Computed values

We ran rev-vdW-DF2 on the band of the Si-H stretch of SiH bonded to three Mo (one mode per cell) at the reacting site after the step SiH4 → SiH3* + H* on clean Mo(110) (1.1 nm² surface cell) (remark: not checked against measurements; the product may have lower forms) and found that its IR band intensity per simulation cell (electric field along the surface normal) is 35 km/mol.
When a Ga atom (with a share of the trapped electrons; neighbours O at 1.83, 1.85 and 1.85 Å; nearest metal In at 2.79 Å; 1.63 Å from the defect) at an O vacancy with one H 4.3 Å away (charge -1; as H on metal; the missing O was bonded to 1 In and 2 Ga; the metals nearest to the vacant site are Ga at 1.6 Å, Ga at 1.7 Å, In at 1.8 Å, Ga at 2.7 Å and Ga at 4.2 Å) in a-In-Ga-O (cation ratio In:Ga = 1:1) is calculated with HSE06 ΔSCF on r²SCAN geometries (remark: not checked against measurements; a learned potential made the glass; metals trap two of the electrons, and in HSE06 such forms are almost never as stable as charge +1; without the cell's charged background, about 0.2 eV higher per unit of positive charge), the Ga 2p chemical shift in binding energy, referenced to the average of all Ga sites in the defect-free film is -0.53 eV.
We ran transition-state theory on r²SCAN+rVV10 with PBEsol's prefactor on a single bismuth adatom at the B-type step edge, with its triangular microfacet, on platinum (111) (remark: this method missed its lab check on barriers; the slab's magnetism may be an artefact; the prefactor is assumed, and may be tenfold off) and found that its step-down rate per path via exchange with a step-edge atom at 25 °C is 6.0 s⁻¹, its step-down rate per path via exchange with a step-edge atom at 100 °C is 1200 s⁻¹, its step-down rate per path via exchange with a step-edge atom at 250 °C is 500000 s⁻¹ and its step-down rate per path via exchange with a step-edge atom at 400 °C is 1.4e+07 s⁻¹.
We ran DFT-PBEsol on vanadium(IV) carbide (space group Fm-3m, No. 225) ([100] tensile deformation with full transverse and shear relaxation) (remark: past the first instability in r2SCAN) and found that its true stress at 20% elongation is 42.4 GPa and its true stress at 22.5% elongation is 41.2 GPa.
We ran r²SCAN+rVV10 on a single Pt adatom at a type-A step edge (square microfacet) of Ni(111) (remark: this method missed its lab check on metal adatoms) and found that its adatom adsorption energy at the lower step edge, referenced to the isolated atom (negative if bound) is -6.333 eV.
When Cl occupying the oxygen site in amorphous 2:1:1 In-Ga-Zn oxide (at an O position whose bonds to In were 2.10, 2.17, 2.19 and 2.38 Å long before the defect was created) is calculated with HSE06 (relaxed in HSE06) (remark: a learned potential made the glass; not checked against measurements; one site in one model; may include the glass's own relaxation), the Fermi level, counted upwards from the conduction band minimum, at which the ion takes two electrons and parts into a neutral O vacancy and a distant ion (charge +1) is 0.68 eV.
We ran HSE06 on r²SCAN geometries on an O atom (bonded to 2 In and 2 Zn; 2.77 Å from the defect) at an O vacancy holding one H (charge -1; as H on metal; the missing O was bonded to 3 In and 1 Zn; nearest metals In at 2.1 Å, Zn at 2.3 Å, In at 2.4 Å, In at 2.4 Å and In at 3.1 Å) in amorphous multicomponent oxide with In, Ga and Zn cations in a mole ratio of 1:3:6 (remark: such values missed their lab check; a learned potential made the glass; it may ionize in a larger cell; metals trap two of the electrons, and in HSE06 such forms are almost never as stable as charge +1) and found that its ¹⁷O quadrupole coupling C_Q (eQV_zz/h) is 2.55 MHz.
We ran DFT-HSE06 on an interstitial titanium atom in trigonal tellurium (space group P3121, No. 152) and found that its nearest-neighbour Ti–Te distance, charge state +3 is 2.78 Å.